Q: What does PBE0-D3(BJ)//ωB97X-D3(BJ) give for the gas-phase dissociative ionization e⁻ + nPrCOOH → CH3CH2CHC(O)OH + H⁺ + 2 e⁻ (parent molecule: butyric acid)?
A: The reaction threshold energy from thermochemistry at 0 K is 17.42 eV.

Task: estimate the r2SCAN-D4//ωB97X-D3(BJ) result for the gas-phase dissociative ionization e⁻ + As(CF3)3 → As(CF3)2 + CF3⁺ + 2 e⁻ (remark: not checked against measurements).
Answer: reaction threshold energy from thermochemistry at 0 K 11.58 eV

Task: estimate the ωB97M-V//ωB97X-D3(BJ) result for the gas-phase ion-pair formation e⁻ + ZnMe2(OMe2) → ZnMe(OMe2)⁺ + CH3⁻ + e⁻ (remark: not checked against measurements).
Answer: reaction threshold energy from thermochemistry at 0 K 8.34 eV

Q: What does PBE0-D3(BJ)//ωB97X-D3(BJ) give for the reaction P(CF3)3(g) + e⁻ → P(CF3)2(g) + CF3⁻(g) (remark: not checked against measurements)?
A: The reaction threshold energy from thermochemistry at 0 K is 1.26 eV.

Task: estimate the r2SCAN-D4//ωB97X-D3(BJ) result for the gas-phase dissociative ionization e⁻ + ZrMeCl3 → ZrCl3⁺ + CH3 + 2 e⁻ (remark: not checked against measurements).
Answer: reaction threshold energy from thermochemistry at 0 K 10.62 eV

Q: What does CCSD(T)//ωB97X-D3(BJ) give for electron-impact cracking of ScH2(OH) gas to ScH2⁺ + OH + 2e⁻ (remark: not checked against measurements; a ground state's spin is unsure)?
A: The reaction threshold energy from thermochemistry at 0 K is 12.55 eV.

Task: estimate the r2SCAN-D4//ωB97X-D3(BJ) result for the gas-phase dissociative electron attachment e⁻ + GeCl4(NMe3) → GeCl3(NMe3) + Cl⁻ (remark: not checked against measurements).
Answer: reaction threshold energy from thermochemistry at 0 K -0.46 eV

Q: What does B2GP-PLYP-D3(BJ)//ωB97X-D3(BJ) give for the gas-phase dissociative ionization e⁻ + HfCp(NH2)3 → HfCp(NH2)2 + NH2⁺ + 2 e⁻ (remark: not checked against measurements)?
A: The reaction threshold energy from thermochemistry at 0 K is 15.47 eV.

Q: What does ωB97M-V//ωB97X-D3(BJ) give for the electron-induced heterolysis Pd(OH)2 → Pd(OH)⁺ + OH⁻ in the gas phase (remark: not checked against measurements)?
A: The reaction threshold energy from thermochemistry at 0 K is 9.57 eV.

Q: What does B2GP-PLYP-D3(BJ)//ωB97X-D3(BJ) give for the gas-phase ion-pair formation e⁻ + RuOI → RuO⁺ + I⁻ + e⁻ (remark: not checked against measurements; a ground state's spin is unsure)?
A: The reaction threshold energy from thermochemistry at 0 K is 8.10 eV.

Task: estimate the PBE0-D3(BJ)//ωB97X-D3(BJ) result for the gas-phase dissociative electron attachment e⁻ + CHF=CF → CHF + CF⁻ (parent molecule: 1,2-difluorovinyl radical) (remark: not checked against measurements).
Answer: reaction threshold energy from thermochemistry at 0 K 4.26 eV

Q: What does CCSD(T)//ωB97X-D3(BJ) give for the gas-phase dissociative ionization e⁻ + InMe2(SH) → InMe2 + SH⁺ + 2 e⁻ (remark: not checked against measurements)?
A: The reaction threshold energy from thermochemistry at 0 K is 13.76 eV.

Q: What does PBE0-D3(BJ)//ωB97X-D3(BJ) give for the gas-phase dissociative ionization e⁻ + PH(OMe) → P(OMe) + H⁺ + 2 e⁻ (remark: not checked against measurements)?
A: The reaction threshold energy from thermochemistry at 0 K is 16.68 eV.

Task: estimate the r2SCAN-D4//ωB97X-D3(BJ) result for the gas-phase dissociative electron attachment e⁻ + GeMe2Br → GeMe2⁻ + Br (remark: not checked against measurements).
Answer: reaction threshold energy from thermochemistry at 0 K 2.13 eV

Task: estimate the PBE0-D3(BJ)//ωB97X-D3(BJ) result for the gas-phase ion-pair formation e⁻ + dmae → (CH3)2NCH2CH2⁺ (rearranged) + O⁻ + e⁻ (parent molecule: 2-dimethylaminoethoxyl radical) (remark: not checked against measurements).
Answer: reaction threshold energy from thermochemistry at 0 K 7.45 eV

Q: What does CCSD(T)//ωB97X-D3(BJ) give for the ionizing collision of an electron with a free RuCl3(OH) molecule producing RuCl2(OH) + Cl⁺ + 2e (remark: not checked against measurements; some of this molecule's thresholds have a large triples correction; a ground state's spin is unsure)?
A: The reaction threshold energy from thermochemistry at 0 K is 15.44 eV.

Q: What does PBE0-D3(BJ)//ωB97X-D3(BJ) give for the SnS⁺ + S + 2e⁻ channel in electron ionization of gaseous SnS2 (remark: not checked against measurements)?
A: The reaction threshold energy from thermochemistry at 0 K is 11.54 eV.

Q: What does PBE0-D3(BJ)//ωB97X-D3(BJ) give for dissociative electron attachment to gas-phase IrHCl2 yielding IrCl2⁻ + H (remark: not checked against measurements)?
A: The reaction threshold energy from thermochemistry at 0 K is -0.24 eV.

Task: estimate the PBE0-D3(BJ)//ωB97X-D3(BJ) result for the gas-phase dissociative ionization e⁻ + GaH2(NEt2) → GaH(NEt2) + H⁺ + 2 e⁻ (remark: not checked against measurements).
Answer: reaction threshold energy from thermochemistry at 0 K 16.96 eV

Q: What does B2GP-PLYP-D3(BJ)//ωB97X-D3(BJ) give for the Br⁻ + IrClBr2⁺ ion-pair channel of gas-phase IrClBr3 under electron impact (remark: not checked against measurements; a ground state's spin is unsure)?
A: The reaction threshold energy from thermochemistry at 0 K is 7.81 eV.

Task: estimate the B2GP-PLYP-D3(BJ)//ωB97X-D3(BJ) result for the gas-phase ion-pair formation e⁻ + ZrCp(OH) → Zr(OH)⁺ + Cp⁻ + e⁻ (remark: not checked against measurements).
Answer: reaction threshold energy from thermochemistry at 0 K 9.04 eV

Task: estimate the ωB97M-V//ωB97X-D3(BJ) result for the gas-phase dissociative ionization e⁻ + IrH(CO) → IrH⁺ + CO + 2 e⁻ (remark: not checked against measurements; includes a large, rough spin-orbit shift).
Answer: reaction threshold energy from thermochemistry at 0 K 10.90 eV

Q: What does B2GP-PLYP-D3(BJ)//ωB97X-D3(BJ) give for the ion-pair process e⁻ + RuH2(CO)3 → [RuH2(CO)2]⁻ + [CO]⁺ + e⁻ (gas phase) (remark: not checked against measurements)?
A: The reaction threshold energy from thermochemistry at 0 K is 14.16 eV.

Task: estimate the ωB97M-V//ωB97X-D3(BJ) result for free-electron attachment to gas-phase Ru(NH2) producing the atomic ruthenium anion and neutral NH2 (remark: not checked against measurements; an atom's spin-orbit lowering may be too small).
Answer: reaction threshold energy from thermochemistry at 0 K 1.87 eV

Q: What does PBE0-D3(BJ)//ωB97X-D3(BJ) give for the gas-phase dissociative ionization e⁻ + ZnMePh → ZnPh + CH3⁺ + 2 e⁻ (remark: not checked against measurements)?
A: The reaction threshold energy from thermochemistry at 0 K is 13.04 eV.

Task: estimate the r2SCAN-D4//ωB97X-D3(BJ) result for the SiHI⁺ + I + 2e⁻ channel in electron ionization of gaseous SiHI2 (remark: not checked against measurements).
Answer: reaction threshold energy from thermochemistry at 0 K 10.76 eV

Q: What does ωB97M-V//ωB97X-D3(BJ) give for the gas-phase dissociative ionization e⁻ + IrCp(CO)(N2) → Ir(CO)(N2) + Cp⁺ + 2 e⁻ (remark: not checked against measurements)?
A: The reaction threshold energy from thermochemistry at 0 K is 11.70 eV.

Q: What does r2SCAN-D4//ωB97X-D3(BJ) give for the ionizing collision of an electron with a free CHF2 molecule producing CF2 + H⁺ + 2e (remark: not checked against measurements)?
A: The reaction threshold energy from thermochemistry at 0 K is 16.57 eV.

Task: estimate the CCSD(T)//ωB97X-D3(BJ) result for the gas-phase dissociative ionization e⁻ + HfCl2(NH2) → HfCl2 + NH2⁺ + 2 e⁻ (remark: not checked against measurements; spin-contaminated).
Answer: reaction threshold energy from thermochemistry at 0 K 15.61 eV

Task: estimate the PBE0-D3(BJ)//ωB97X-D3(BJ) result for dissociative electron attachment to gas-phase MnOF2 yielding MnF2⁻ + O (remark: not checked against measurements).
Answer: reaction threshold energy from thermochemistry at 0 K 1.56 eV

Q: What does r2SCAN-D4//ωB97X-D3(BJ) give for the gas-phase dissociative electron attachment e⁻ + AlH2Me → AlHMe⁻ + H (remark: not checked against measurements)?
A: The reaction threshold energy from thermochemistry at 0 K is 2.66 eV.

Task: estimate the CCSD(T)//ωB97X-D3(BJ) result for the gas-phase dissociative ionization e⁻ + H2S2 → SH⁺ + SH + 2 e⁻ (parent molecule: disulfane) (remark: not checked against measurements).
Answer: reaction threshold energy from thermochemistry at 0 K 12.96 eV